First-principles data

Crystal & Space group & Method & Result \\
\hline
Tl₃CeSc₂S₆ (thallium cerium scandium sulfide) & C2/m & r2SCAN+rVV10 & average Bader volume of Tl 28.7 Å³; average Bader volume of Ce 19.8 Å³; average Bader volume of Sc 10.4 Å³; average Bader volume of S 28.1 Å³ \\
MgIrTlH₆ (magnesium iridium thallium hydride) & P312 & r²SCAN & theoretical direct gap Eg^dir 2.59 eV; theoretical band gap including spin-orbit coupling 1.76 eV \\
Y₈AgGe₅ (yttrium silver germanide) & I-4 & r²SCAN & Fermi-level density of states 0.51 per eV per atom \\
C₈H₂N₁₀O₉ & Fdd2 & r2SCAN+rVV10 & electron effective mass m* 5.80 m_e \\
Ba₅Ga₂Al₃Ge (barium gallium aluminum germanide) & P-6m2 & r²SCAN & interband ε2 averaged over 800–2500 nm 21 \\
TaRhCu intermetallic & Ama2 & r²SCAN & unscreened Drude plasma frequency ħω_p 2.72 eV; minimum principal-axis bare plasma energy ħω_p,min 2.43 eV; ħω of the lowest plasmon 12.43 eV; percentage of solar radiation absorbed by an opaque slab 48 %; daylight transmittance of a 10 nm film 21 %; width of the photon-energy range with hyperbolic dispersion 0.00 eV \\
CaMo₃(BO₃)₄ & C2 & r2SCAN+U & shear modulus μ 55.1 GPa; elastic modulus 149 GPa; Poisson ratio 0.35; ρ 4.27 g/cm^3; incompressibility K 158 GPa; AU 2.6 \\
Li₆Pu₂O₇ (lithium plutonium oxide) & P-1 & r²SCAN & magnitude of the Pu spin magnetic moment with spin-orbit coupling 3.32 μB \\